Formula, Functional, Remark, Binding energy of the free neutral atom to the sheet (positive if bound) [eV]
Si interstitial within a freestanding 2H-MoSe2 monolayer, rev-vdW-DF2, the same atoms are lower as another defect; not checked against measurements, 1.41
adatom of H on free-standing monolayer WSe2 (2H) under 2% biaxial tension, HSE06, the same atoms are lower as another defect; not checked against measurements, 0.29